First-principles data

Mo at the Ir(111)/TiN(111) coincidence interface with Ti-terminated TiN, one impurity atom per 1.02 nm², near-coincidence match of 16:13 surface cells, in-plane rotation 13.9°, misfit accommodated by straining TiN 0.8% and 0.8%
functional: RPBE
remark: not checked against measurements; an idealized interface, with no sites tried inside the TiN
solute segregation energy to the lowest-energy site from a substitutional site in bulk Ir (negative if bound): 0.18 eV

Nb segregated at the Σ3 (112)[1-10] symmetric tilt grain boundary in fcc Ir, Ir substitutional site, 3.7 Å off the boundary plane, 1 solute/0.72 nm²
functional: DFT (r2SCAN)
remark: this method missed its lab check
energy of the segregated solute minus that of the solute on a substitutional site in bulk Ir: 0.16 eV